Simulation summary

- WAg intermetallic (space group Pm-3m, #221), under 9 GPa pressure: DFT (r2SCAN) N(E) within ~0.2 eV of EF 1.142 states/eV per atom, mean Fermi speed 4.068 10⁵ m/s
- AuCu3Sn4 (space group P-3m1), +1% uniaxial strain along [11-20]: DFT (PBEsol) N(E) within ~0.2 eV of EF 0.326 states/eV per atom, energy relative to the unstrained structure 0.235 meV atom⁻¹, uniaxial stress σ (positive in tension) 0.554 GPa
- SnZnSe2 (tin zinc selenide), 2D sheet, biaxially strained in plane by +3.6%: PET-MAD-S 1.6 (machine-learned potential) energy relative to the unstrained structure 22.60 meV atom⁻¹, average in-plane stress σ2D (+ tensile, − compressive) 2.689 N/m
- MnZn2InN (manganese zinc indium nitride) (space group P4/mmm, #123), constrained to the MnCo2InN lattice: PBEsol+DMFT maximum dynamically screened moment of a d shell in the paramagnetic state 1.819 μ_B, max. d-shell μ_inst 2.469 μ_B, quasiparticle mass enhancement factor m*/mb 3.748
- ordered RbSbTe0.5Se1.5 (space group P1, #1): DFT (PBEsol) Voigt–Reuss–Hill shear modulus 5.36 GPa, E_Hill 14.06 GPa, Poisson's ratio (Hill) 0.311, vL (polycrystal) 2.125 km/s, aggregate shear-wave velocity VS 1.114 km/s
- TiTaO4 (titanium tantalum oxide) (space group P21/c, #14): MACE-MPA-0 (machine-learned potential) lowest zone-center optical phonon frequency (negative if imaginary) 56.84 cm⁻¹
- BiTlF6 (bismuth thallium fluoride) (space group Fm-3m, #225), +1.2% uniaxial strain parallel to [001]: GLLB-SC (remark: doubtful: the differences between the cells may be largely numerical noise or rounding) electron band mass 0.50 m₀
- MnAu5 intermetallic (space group Pmmn, #59), (010)-layered antiferromagnetic order: r²SCAN-L (remark: doubtful: it includes the strain energy of another functional's geometry) E − EFM (FM-initialized reference) 7.80 meV per Mn atom